Compound & Symmetry & System & Method & Remark & Result & measured \\
\hline
amorphous oxide with a metal composition of In:Ga:Zn = 2:1:2 & - & O atom (bonded to 1 In, 1 Ga and 2 Zn; 3.24 Å from the defect) at interstitial H (charge -1; as a hydroxyl; nearest metals Zn at 2.3 Å, Ga at 2.5 Å, Ga at 2.5 Å, Zn at 2.6 Å and Zn at 2.8 Å) & r²SCAN & not checked against measurements; a learned potential made the glass; metals trap two of the electrons, and in HSE06 such forms are almost never as stable as charge +1; without the cell's charged background, about 0.2 eV higher per unit of positive charge; with the core hole its sign may differ & initial-state O 1s binding-energy shift (relative to its element's mean in the defect-free film) -0.11 eV; initial-state O 1s binding-energy shift (relative to the same atom without the defect) -0.31 eV & - \\
Al2O3 on In-terminated InP(001) & - & O atom (bonded to 3 Al at 1.74 to 1.91 Å; 1.7 Å into the amorphous Al2O3 from the interface) in a stack & HSE & one small model of the interface & intrinsic-atomic-orbital (IAO) charge of O (ground state) -0.92 e & - \\
hexagonal LaGa2 & P6/mmm, #191 & - & GGA-PBEsol & the lattice has imaginary phonons at 295 K in one or more functionals & lattice constant a 4.275 Å; lattice constant c 4.377 Å & a = 4.32, c = 4.4 Å (AlB2 type) \\
InGaZnO4 with an amorphous structure & - & O atom (bonded to 1 In and 3 Ga; to 1 In and 2 Ga without the defect; 3.44 Å from the defect) at an O vacancy holding one H (charge -1; as H on metal; the missing O was bonded to 1 In, 1 Ga and 2 Zn; nearest metals Ga at 2.0 Å, In at 2.1 Å, Zn at 2.3 Å, Zn at 2.4 Å and In at 3.6 Å) & r²SCAN & such values missed their lab check; a learned potential made the glass; it may ionize in a larger cell; metals trap two of the electrons, and in HSE06 such forms are almost never as stable as charge +1 & quadrupole coupling C_Q of ¹⁷O -2.08 MHz; field-gradient asymmetry η 0.88 & - \\
surface reaction WO(OH)Cl2* + H* → WOCl2* + H2O* on the Si-terminated (112) surface of tetragonal WSi2 & - & - & rev-vdW-DF2 & this method missed its lab check; the surface itself rearranges; the saddle is only one stage's, and another may be higher; DFT didn't follow the whole path & activation barrier from the separately adsorbed reactants 2.17 eV & - \\
gaseous CrOBr2⁺ & - & doublet, cation of: dibromooxochromium & ωB97X-D3(BJ) & - & Hirshfeld charge on the Cr atom 0.79 e; Hirshfeld charge on the O atom -0.11 e; Hirshfeld charge on each Br atom 0.16 e; Hirshfeld spin population on the Cr atom 1.56; Hirshfeld spin population on the O atom -0.21; Hirshfeld spin population on each Br atom -0.18 & - \\
atomic hydrogen adsorbed as a layer on Si-terminated NiSi2(111) & - & in-plane cell area 1.15 nm² & optB88-vdW//rev-vdW-DF2 & not checked against measurements & mean formation energy per adsorbate (0.9 per nm², against H2(g)) -0.30 eV; mean formation energy per adsorbate (2.6 per nm², against H2(g)) -0.29 eV; mean formation energy per adsorbate (5.2 per nm², against H2(g)) -0.27 eV; mean formation energy per adsorbate (7.8 per nm², against H2(g)) -0.26 eV; mean formation energy per adsorbate (10.4 per nm², against H2(g)) -0.16 eV; mean formation energy per adsorbate (13.0 per nm², against H2(g)) -0.09 eV & - \\
cubic tungsten & Im-3m, #229 & stretched along [100] with all other stress components relaxed to a constant 2 GPa hydrostatic tension, stress and strain in excess of their hydrostatic values & r²SCAN & - & transverse strain (along [010], at 1% tensile strain) -0.3 %; transverse strain (along [010], at 2.5% tensile strain) -0.6 %; transverse strain (along [010], at 5% tensile strain) -1.3 %; transverse strain (along [010], at 7.5% tensile strain) -2.0 %; transverse strain (along [010], at 10% tensile strain) -2.7 %; transverse strain (along [010], at 12.5% tensile strain) -3.5 % & - \\